* ordered Sc0.6Ga0.4N, slab cut parallel to the (001) plane, around 8 Å thick, {110} surface in the parent cubic setting, substitutional Sb on the outermost N sites: HISS+SOC calculated band gap E_g 0.0 eV